Computed values

When triclinic In₃AsS₆ [P1̄] is calculated with r²SCAN+rVV10, the bulk modulus is 42 GPa.
We ran DFT-r2SCAN on orthorhombic Gd₂Au₃In₅ [Cmc2₁] and found that its bulk modulus is 85 GPa.
We ran r²SCAN+rVV10 on Ca3CdO4 [Cmmm] and found that its bulk modulus is 127 GPa.
When rhombohedral SrBiMnFeO₆ [R3] is calculated with r²SCAN+U, the bulk modulus is 155 GPa.
We ran DFT-r2SCAN on trigonal Ba₄Ir₂O₉ [P3̄m1] and found that its bulk modulus is 93 GPa.
We ran DFT-r2SCAN on La4MgTi3O12 [P-1] and found that its bulk modulus is 164 GPa.
We ran DFT-r2SCAN on tetragonal Ti₂TaTl [P4/mmm] and found that its bulk modulus is 119 GPa.
When triclinic NiNb₂Te₂O₁₀ [P1̄] is calculated with r²SCAN+U, the bulk modulus is 69 GPa.
When cubic Co₂RuAl [Fm3̄m] is calculated with DFT-r2SCAN, the bulk modulus is 207 GPa.
When cubic TaO [Pm3̄m] is calculated with DFT-r2SCAN, the bulk modulus is 283 GPa.
When orthorhombic Cu₂SnTe₃ [Imm2] is calculated with r²SCAN+rVV10, the bulk modulus is 54 GPa.
When monoclinic In₂TeS₂ [Cc] is calculated with r²SCAN+rVV10, the bulk modulus is 27 GPa.